Compound, Case, Functional, Remark, Ni 2p3/2 CLS relative to the substrate component [eV], Initial-state contribution to the Ni 2p3/2 core-level shift relative to the substrate peak [eV], Core-hole screening contribution to the Ni 2p3/2 BE shift relative to the substrate signal [eV]
"bare, unpassivated NiSi(010) (space group No. 62, Pnma setting, b shortest)", surface Ni atom (bonded to 6 Si; 1.4 Å below the surface's top heavy atom; one of 4 alike), r²SCAN ΔSCF on r²SCAN+rVV10 geometries, "its lab check passed, but had no case like this; the thin slab distorts; the surface is metastable, as it has a lower form", -0.25, -0.17, -0.08